an O vacancy near the interface of amorphous HfO2 on amorphous InGa3Zn2O8, 1.7 Å into the amorphous InGa3Zn2O8 from interface 2, at a site bonded to 2 Ga + 1 In + 1 Zn / r²SCAN (remark: one site in one model; shallow levels aren't counted; a nearby site is lower; a lower state of another sort isn't counted; a lower structure may be missing) / stable charge across the gap of amorphous InGa3Zn2O8: 2 e